Computed values

At the PBEsol+D3 level, AlAs4GaIn4P2 [Cm, no. 8] (remark: doubtful: it includes the strain energy of another functional's geometry) shows a mixing energy relative to In2AlPAs2 and In2GaPAs2 in the P3m1 structure of 0.748 meV per atom.